Calculated properties

SiO2 on Si0.75Ge0.25(001) strained to Si, Si atom (bonded to 3 Si at 2.38 to 2.41 Å; 0.0 Å from the defect's centre; 0.5 Å into the Si0.75Ge0.25 from the interface) at a Si dangling bond (backed by three Si) (charge -1; 0.5 Å into the Si0.75Ge0.25 from the interface) in a stack / PBEsol ΔSCF on HSE06 geometries (remark: atoms' shifts narrowly missed their lab check; one small model of the interface; the alloy is an ordered stand-in; the frozen core made Si's shifts 12% too large in test molecules) / XPS binding-energy shift of Si 2p from the same atom's defect-free value: -1.25 eV / initial-state contribution to the Si 2p core-level shift relative to the same atom without the defect: -0.96 eV / Si 2p ΔBE, final-state part (with defect minus without, same atom): -0.29 eV
(111)Si/SiO2 structure, Si atom (bonded to 4 O at 1.59 to 1.64 Å; 4.0 Å from the defect's centre; 2.2 Å into the amorphous SiO2 from the interface) at an O dangling bond (backed by one Si) (charge 0; spin moment 1 μB; 4.2 Å into the amorphous SiO2 from the interface) in a stack / HSE06 ΔSCF (remark: atoms' shifts narrowly missed their lab check; one small model of the interface; the mean of any spin-split line; atoms move off their sites; the defect has rebonded away from its first site; the frozen core made Si's shifts 12% too large in test molecules) / XPS binding-energy shift of Si 2p from the same atom's defect-free value: 0.25 eV
amorphous SiO2 on an amorphous InGaZnO4 substrate (structural model 2), Si atom (bonded to 4 O at 1.57 to 1.77 Å; 2.7 Å from the defect's centre; 5.1 Å into the amorphous SiO2 from the interface) at an O vacancy with added H (charge +3; 4.6 Å into the amorphous SiO2 from the interface) in a stack / PBEsol ΔSCF on HSE06 geometries (remark: atoms' shifts narrowly missed their lab check; one small model of the interface; includes a wider rearrangement of the stack; atoms move off their sites; the passivant doesn't stay bonded at the defect; the frozen core made Si's shifts 12% too large in test molecules) / XPS binding-energy shift of Si 2p from the same atom's defect-free value: 2.08 eV / initial-state contribution to the Si 2p core-level shift relative to the same atom without the defect: 2.23 eV / Si 2p ΔBE, final-state part (with defect minus without, same atom): -0.15 eV
HfO2 on Si(001), Si atom (bonded to 1 F at 1.61 Å and 3 Si at 2.34 to 2.40 Å; bonded to the added F; 0.7 Å into the Si from the interface) at a Si dangling bond (backed by three Si) with added F (charge 0; 0.1 Å into the amorphous HfO2 from the interface) in a stack / r2SCAN ΔSCF on HSE06 geometries (remark: atoms' shifts narrowly missed their lab check; one small model of the interface; the frozen core made Si's shifts 12% too large in test molecules) / ΔBE(Si 2p) vs. the interior mean of defect-free Si: 1.09 eV
Si3N4 on polar Al0.25Ga0.75N surfaces, Si atom (bonded to 3 N at 1.75 to 1.85 Å and 2 Si at 2.28 to 2.48 Å; 1.3 Å from the defect's centre; 4.7 Å into the amorphous Si3N4 from the interface at the N face (000-1) of Al0.25Ga0.75N) at an N vacancy (charge -1; 5.3 Å into the amorphous Si3N4 from the interface at the N face (000-1) of Al0.25Ga0.75N) in a stack / r2SCAN ΔSCF on HSE06 geometries (remark: atoms' shifts narrowly missed their lab check; one small model of the interface; the frozen core made Si's shifts 12% too large in test molecules) / XPS binding-energy shift of Si 2p from the same atom's defect-free value: -1.70 eV
4H-SiC(11-20) surface covered with nitrided SiO2, Si atom (bonded to 4 O at 1.60 to 1.64 Å; 6.0 Å from the defect's centre; 3.5 Å into the amorphous SiO2 from the interface) at interstitial H (charge +1; 0.1 Å into the amorphous SiO2 from the interface) in a stack / PBEsol ΔSCF on HSE06 geometries (remark: atoms' shifts narrowly missed their lab check; one small model of the interface; the frozen core made Si's shifts 12% too large in test molecules; includes this model's interface dipole) / Si 2p binding energy shift with respect to the average in the interior of defect-free 4H-SiC: 3.06 eV / initial-state part of ΔE_B(Si 2p) w.r.t. the mean E_B of interior sites in 4H-SiC with the defect absent: 1.53 eV / core-hole relaxation contribution to the Si 2p chemical shift vs. the defect-free 4H-SiC interior average: 1.53 eV
(001)Si/Si4O5N2 structure, Si atom (bonded to 2 N at 1.80 to 1.88 Å and 2 Si at 2.40 to 2.51 Å; 1.6 Å from the defect's centre; 1.5 Å into the amorphous Si4O5N2 from the interface) at an N vacancy (charge 0; spin moment 1 μB; 1.6 Å into the amorphous Si4O5N2 from the interface) in a stack / HSE06 ΔSCF (remark: atoms' shifts narrowly missed their lab check; one small model of the interface; the mean of any spin-split line; the carrier is trapped on other atoms nearby; the frozen core made Si's shifts 12% too large in test molecules; includes this model's interface dipole) / ΔBE(Si 2p) vs. the interior mean of defect-free Si: 2.29 eV
beta-silicon nitride (P63/m), Ir_i defect, charge -3, atom: Si with 4 N at 1.81 to 1.91 Å and 1 Ir at 2.40 Å, 2.4 Å from the defect / r2SCAN ΔSCF (remark: such values missed their lab check; the frozen core may make Si's shifts 10 to 20% too large) / Si 2p core-level shift relative to the perfect crystal: -2.17 eV / initial-state component of the silicon 2p XPS chemical shift, referenced to the defect-free host: -1.67 eV / core-hole screening component of the silicon 2p XPS chemical shift vs. the defect-free crystal: -0.50 eV
(001)Si/Al2O3 structure, Si atom (bonded to 1 H at 1.51 Å, 1 O at 1.67 Å and 2 Si at 2.35 to 2.37 Å; bonded to the added H; 0.5 Å into the Si from the interface) at an O vacancy with added 2 H (charge 0; 0.2 Å into the Si from the interface) in a stack / r2SCAN ΔSCF on HSE06 geometries (remark: atoms' shifts narrowly missed their lab check; one small model of the interface; includes a wider rearrangement of the stack; the frozen core made Si's shifts 12% too large in test molecules) / XPS binding-energy shift of Si 2p from the same atom's defect-free value: -1.18 eV
monoclinic HfO2(001) on amorphous SiO2, Si atom (bonded to 3 O at 1.62 to 1.64 Å and 1 Si at 2.42 Å; 1.4 Å from the defect's centre; 6.1 Å into the amorphous SiO2 from the interface) at an O vacancy (charge 0; 6.2 Å into the amorphous SiO2 from the interface) in a stack / HSE06 ΔSCF (remark: atoms' shifts narrowly missed their lab check; one small model of the interface; the frozen core made Si's shifts 12% too large in test molecules) / XPS binding-energy shift of Si 2p from the same atom's defect-free value: -0.69 eV
c-boron nitride, Si_B–Si_B center, charge 0, atom: Si with 4 N at 1.71 to 1.81 Å and 1 Si at 2.18 Å, part of the defect / HSE06 ΔSCF on r2SCAN geometries (remark: such values missed their lab check; the frozen core may make Si's shifts 10 to 20% too large) / Si 2p core-level shift with respect to Si_B in the +1 charge state: -2.41 eV
(001)Si/Si2N2O structure, Si atom (bonded to 1 N at 1.76 Å and 3 Si at 2.35 to 2.47 Å; 1.3 Å from the defect's centre; 0.7 Å into the Si from the interface) at an O vacancy (charge 0; 0.5 Å into the amorphous Si2N2O from the interface) in a stack / HSE06 ΔSCF (remark: atoms' shifts narrowly missed their lab check; one small model of the interface; the frozen core made Si's shifts 12% too large in test molecules) / ΔBE(Si 2p) vs. the interior mean of defect-free Si: 0.81 eV
silicon (Si), In_Si–Ni_i center, charge -1, atom: Si with 3 Si at 2.32 to 2.33 Å and 1 In at 2.53 Å, 2.5 Å from the defect / r2SCAN ΔSCF (remark: such values missed their lab check; one k-point can split like atoms by about 0.3 eV; the frozen core may make Si's shifts 10 to 20% too large) / Si 2p core-level shift relative to the perfect crystal: -0.84 eV / initial-state component of the silicon 2p XPS chemical shift, referenced to the defect-free host: -0.76 eV / core-hole screening component of the silicon 2p XPS chemical shift vs. the defect-free crystal: -0.08 eV
o-Hf0.5Zr0.5O2(100) on a-SiO2, Si atom (bonded to 3 O at 1.63 to 1.70 Å and 1 Al at 2.53 Å; bonded to the added Al; at the interface) at an O vacancy with 2 Al in place of Hf and Zr beside it (charge -2; 1.0 Å into the orthorhombic Hf0.5Zr0.5O2 from the interface) in a stack / PBEsol ΔSCF on HSE06 geometries (remark: atoms' shifts narrowly missed their lab check; one small model of the interface; the alloy is an ordered stand-in; the frozen core made Si's shifts 12% too large in test molecules) / XPS binding-energy shift of Si 2p from the same atom's defect-free value: -1.77 eV / initial-state contribution to the Si 2p core-level shift relative to the same atom without the defect: -1.39 eV / Si 2p ΔBE, final-state part (with defect minus without, same atom): -0.38 eV
(001) silicon with ZrO2 over an interlayer of SiO2, Si atom (bonded to 1 H at 1.72 Å and 4 Si at 2.33 to 2.53 Å; bonded to the added H; 7.4 Å into the Si from the Si/SiO2 interface at the channel's upper face) at interstitial H (charge -1; 7.4 Å into the Si from the Si/SiO2 interface at the channel's lower face) in a stack / HSE06 ΔSCF (remark: atoms' shifts narrowly missed their lab check; one small model of the interface; the frozen core made Si's shifts 12% too large in test molecules) / ΔBE(Si 2p) vs. the interior mean of defect-free Si: -0.44 eV
amorphous Al2O3 on amorphous SiO2, Si atom (bonded to 3 O at 1.58 to 1.62 Å and 1 F at 1.70 Å; bonded to the added F; 0.2 Å into the amorphous Al2O3 from the interface) at an O vacancy with added 2 F (charge 0; 0.2 Å into the amorphous Al2O3 from the interface) in a stack / PBEsol ΔSCF on HSE06 geometries (remark: atoms' shifts narrowly missed their lab check; one small model of the interface; the frozen core made Si's shifts 12% too large in test molecules; includes this model's interface dipole) / Si 2p chemical shift from the average binding energy in the bulk-like region of the amorphous SiO2 in the absence of the defect: 0.42 eV / Si 2p ΔBE (initial-state part, ref. mean BE inside a-SiO2 without the defect): 0.57 eV / final-state contribution to the Si 2p core-level shift relative to the mean line inside defect-free amorphous SiO2: -0.15 eV
SiO2/strained-Si0.5Ge0.5(001) (in-plane lattice constant of Si), Si atom (bonded to 3 O at 1.63 to 1.65 Å and 1 Si at 2.47 Å; 1.4 Å from the defect's centre; 5.9 Å into the amorphous SiO2 from the other interface) at an O vacancy (charge 0; 5.6 Å into the amorphous SiO2 from the interface) in a stack / PBEsol ΔSCF on HSE06 geometries (remark: atoms' shifts narrowly missed their lab check; one small model of the interface; the alloy is an ordered stand-in; a final state kept from drawing electrons into an empty level; the frozen core made Si's shifts 12% too large in test molecules) / XPS binding-energy shift of Si 2p from the same atom's defect-free value: -0.53 eV / initial-state contribution to the Si 2p core-level shift relative to the same atom without the defect: -0.04 eV / Si 2p ΔBE, final-state part (with defect minus without, same atom): -0.49 eV
La-doped HfO2/SiO2 gate stack on Si(001), Si atom (bonded to 1 F at 1.59 Å, 1 O at 1.64 Å and 2 Si at 2.36 Å; bonded to the added F; 0.5 Å into the Si from the Si/SiO2 interface at the channel's lower face) at a Si dangling bond (backed by two Si and one O) with added F (charge 0; 0.2 Å into the amorphous SiO2 from the Si/SiO2 interface at the channel's lower face) in a stack / r2SCAN ΔSCF on HSE06 geometries (remark: atoms' shifts narrowly missed their lab check; one small model of the interface; the frozen core made Si's shifts 12% too large in test molecules) / ΔBE(Si 2p) vs. the interior mean of defect-free Si: 2.03 eV
4H-silicon carbide, B_C–S_C center, 4H polytype, charge -1, on the C site with 4 Si at 1.88 to 1.90 Å and the C site with 4 Si at 1.89 Å, atom: Si with 2 C at 1.85 to 1.86 Å, 1 B at 1.87 Å and 1 S at 2.18 Å, 1.9 Å from the defect / r2SCAN ΔSCF (remark: such values missed their lab check; the frozen core may make Si's shifts 10 to 20% too large) / Si 2p binding energy shift with respect to the corresponding site in the pristine bulk: -0.59 eV / Si 2p core-level binding energy shift relative to the average over Si sites in the perfect crystal: -0.57 eV / initial-state contribution to the Si 2p core-level shift relative to the same site in the perfect crystal: -0.49 eV / final-state contribution to the Si 2p core-level shift relative to the same site in the perfect crystal: -0.10 eV
amorphous SiO2 on β-Ga2O3(-201), Si atom (bonded to 4 O at 1.60 to 1.74 Å; 2.9 Å from the defect's centre; 0.3 Å into the amorphous SiO2 from the interface) at an O vacancy (charge 0; 1.3 Å into the amorphous SiO2 from the interface) in a stack / PBEsol ΔSCF on HSE06 geometries (remark: atoms' shifts narrowly missed their lab check; one small model of the interface; the frozen core made Si's shifts 12% too large in test molecules) / XPS binding-energy shift of Si 2p from the same atom's defect-free value: 0.15 eV / initial-state contribution to the Si 2p core-level shift relative to the same atom without the defect: 0.25 eV / Si 2p ΔBE, final-state part (with defect minus without, same atom): -0.10 eV
SiO2 on the polar faces of GaN, Si atom (bonded to 3 O at 1.56 Å; 2.1 Å from the defect's centre; 3.9 Å into the amorphous SiO2 from the interface at the Ga face (0001) of GaN) at an O vacancy (charge +2; 2.5 Å into the amorphous SiO2 from the interface at the Ga face (0001) of GaN) in a stack / r2SCAN ΔSCF on HSE06 geometries (remark: atoms' shifts narrowly missed their lab check; one small model of the interface; a bond of the stack has broken; this charge may be bound only by the small cell; the frozen core made Si's shifts 12% too large in test molecules) / XPS binding-energy shift of Si 2p from the same atom's defect-free value: 2.51 eV